Computed values

the entrance-channel complex of the gas-phase Sc(NH₂)Br₂ + NH₃ → Sc(NH₂)₂Br + HBr protolysis (total electron spin 0) was studied in r2SCAN-D4//ωB97X-D3(BJ) (remark: not checked against measurements), where its enthalpy change from the free reactants at 298 K equals -134.7 kJ mol⁻¹.